Calculated properties

Q: What does r2SCAN+rVV10 give for Fm-3m Pd(110) on P-4m2 InGaP2(112) [zincblende (110)], fit 4?
A: The shortest distance across the interface is 2.26 Å and the interface dipole Δ is 0.0476 eV.

Q: What does r2SCAN+rVV10 give for Im-3m Nb(110) on Cmc21 SrBi2Ta2O9(110)?
A: The shortest distance across the interface is 1.98 Å and the interface dipole Δ is 0.138 eV.

Task: estimate the r2SCAN+rVV10 result for cementite-type Cr3C(010)/monoclinic Ba3As14(011).
Answer: shortest distance across the interface 2.36 Å and interface dipole Δ 0.395 eV

Q: What does r2SCAN+rVV10 give for P-3m1 HfTe2(0001) on F-43m ZnS(110)?
A: The shortest distance across the interface is 3.44 Å and the interface dipole Δ is -0.0631 eV.

Q: What does r2SCAN+rVV10 give for fcc Cu(100)/triclinic CaGe2O5(10-1)?
A: The shortest distance across the interface is 1.92 Å and the interface dipole Δ is -1.57 eV.

Q: What does r2SCAN+rVV10 give for Fm-3m Cu(100) on P42/mnm TiO2(100), fit 3?
A: The shortest distance across the interface is 1.93 Å and the interface dipole Δ is -0.876 eV.

Q: What does r2SCAN+rVV10 give for cubic LuMg(110)/orthorhombic V2MoO8(010)?
A: The shortest distance across the interface is 2.03 Å and the interface dipole Δ is -2.36 eV.

Q: What does r2SCAN+rVV10 give for fcc Ag(111)/trigonal HfSe2(0001)?
A: The shortest distance across the interface is 2.78 Å and the interface dipole Δ is -0.448 eV.

Task: estimate the r2SCAN+rVV10 result for fcc Co(111)/trigonal La2O3(0001).
Answer: shortest distance across the interface 2.16 Å and interface dipole Δ 2.12 eV

Task: estimate the r2SCAN+rVV10 result for cubic TiN(100)/antiperovskite Na3OCl(100).
Answer: shortest distance across the interface 2.03 Å and interface dipole Δ 1.33 eV

Task: estimate the r2SCAN+rVV10 result for P6222 CrSi2(10-10) on I-42d CuGaSe2(110).
Answer: shortest distance across the interface 2.29 Å

Q: What does r2SCAN+rVV10 give for rhombohedral Ti2O3(01-12)/monoclinic ScAl3N4(010) [wurtzite (11-20)]?
A: The shortest distance across the interface is 1.83 Å and the interface dipole Δ is 0.498 eV.